amorphous Sb<sub>0.6</sub>Te<sub>0.19</sub>S<sub>0.21</sub> by r2SCAN+rVV10 (remark: a learned potential made the glass) -> density 5.539 g/cm³, Young's modulus 26.2 GPa, mean coordination 2.74, mean bond length 2.779 Å, formation energy -0.0147 eV/atom